DFT results

Q: What does DFT-r2SCAN give for the (0001) Hf₂ON₂ surface (space group P3̄c1)?
A: The specific surface energy is 2.1 J/m².

Task: estimate the DFT-r2SCAN result for the (131) SrIrO₃ surface (space group Cmcm).
Answer: specific surface energy 1.4 J/m²

Task: estimate the DFT-r2SCAN result for the (010) Bi₃NbO₇ surface (space group C222₁).
Answer: specific surface energy 0.5 J/m²

Q: What does DFT-PBEsol give for the (11-20) surface of V3W (space group R-3m)?
A: The specific surface energy is 2.9 J/m².